ordered Sn0.2Si0.8C (Imm2); LDA; m_e* 0.30 m0
Ca3Pt2Au (P4/mmm); MACE-MPA-0 (machine-learned potential) (remark: without LO-TO splitting); maximum zone-center phonon frequency (no LO-TO splitting) 216 cm^-1
Ba4Hf3O10 (I4/mmm), at 2 GPa; r²SCAN+D3(BJ); lowest Γ-point phonon frequency excluding acoustic modes (imaginary reported as negative) 52.29 cm^-1; average electronic part of the relative permittivity 4.225; mean long-wavelength refractive index 2.055; optical birefringence (extraordinary minus ordinary) 0.011
GaAl6BN8 (P-4m2), +2% biaxial strain in the (001) plane; r2SCAN; lowest Γ-point phonon frequency excluding acoustic modes (imaginary reported as negative) 220.7 cm^-1; lattice thermal conductivity (κ_xx + κ_yy + κ_zz)/3 at 300 K 51.57 W/mK; 300 K lattice thermal conductivity (LTC) transverse to the c axis 53.15 W/mK; lattice thermal conductivity parallel to c (300 K) 48.41 W/mK; mean κ_lat of the monoisotopic crystal at T = 300 K 52.64 W/mK
PbHgBr2I2 (C2/m); r²SCAN+rVV10 (remark: doubtful); m_e* 0.29 m0
Mn5SbTe2 (I4/mmm); HSE06; computed energy gap 0.00 eV
ordered GaP0.8Sb0.2 (R3m); HSE06; cell volume per atom 22.0 Å3/atom
BaSnWO6 (P312); HSE06; lowest Γ-point phonon frequency excluding acoustic modes (imaginary reported as negative) 82.73 cm^-1
B3NP2 (Imm2), +2.4% uniaxial strain along [001]; r2SCAN; computed energy gap 0.94 eV
TiS2 (I41/amd); PBEsol; density of states N(E) averaged over approximately E_F ± 0.2 eV 0.253 states/eV per atom
TiSTe (P-6m2), at 6 GPa; HSE06+D3(BJ); density of states N(E) averaged over approximately E_F ± 0.2 eV 0.502 states/eV per atom; spin polarization near E_F 25.76 %; largest atomic spin magnetic moment 0.118 Bohr magnetons
Ti2CSi MAX phase, +0.5% biaxial strain in the (0001) plane; PET-MAD-S 1.6 (machine-learned potential); cell volume per atom 13.0 Å3/atom